Simulation summary

Crystal	Space group	System	Theory	Result	measured
orthorhombic O4 Sn2 Ti1	#55	-	r2SCAN+rVV10	density 5.49 g/cm³; cohesive energy 5.58 eV/atom	-
GaAlSe3	P-3m1	-	r2SCAN+rVV10	density 4.76 g/cm³; cohesive energy 3.79 eV/atom	-
AlAsO4	Cmmm	-	DFT-r2SCAN	density 5.13 g/cm³; energy above competing phases 11 meV/atom; cohesive energy 5.14 eV/atom	AlAsO4 (alarsite, P3121): density = 3.32 g/cm³
tetragonal Cu2 Ni1 Zn1	#123	-	DFT-r2SCAN	density 9.06 g/cm³; energy above competing phases 6 meV/atom; cohesive energy 3.60 eV/atom; states at Fermi level 0.25 per eV per atom	-
SrCa3Al3Si5	P3m1	-	DFT-r2SCAN	density 2.64 g/cm³; energy above competing phases 45 meV/atom; cohesive energy 3.94 eV/atom; states at Fermi level 0.34 per eV per atom	-
orthorhombic B2 O6 P1 Rb1	#33	spin-restricted	DFT-r2SCAN	density 2.92 g/cm³; cohesive energy 5.88 eV/atom	-
Mn2V3F10	C2/m	-	r2SCAN+U	density 3.92 g/cm³; energy above competing phases 22 meV/atom	-
monoclinic F1 Mo1 O5 V1	#4	-	r2SCAN+U	density 3.99 g/cm³; energy above competing phases 34 meV/atom	-
orthorhombic F7 Mn1 Rb1 Zr1	#63	-	r2SCAN+U+rVV10	density 4.05 g/cm³; energy above competing phases 2 meV/atom	-
tetragonal Ir2 La1 Sn2	#129	-	DFT-r2SCAN	density 11.51 g/cm³; energy above competing phases -22 meV/atom; cohesive energy 5.59 eV/atom; states at Fermi level 0.527 per eV per atom	-
Ba4IrO6	R-3c	-	DFT-r2SCAN	density 7.25 g/cm³; energy above competing phases -9 meV/atom; cohesive energy 5.32 eV/atom	-
monoclinic N6 Nd1 Pr1 W2	#11	-	r2SCANh	density 7.54 g/cm³; energy above competing phases 12 meV/atom	-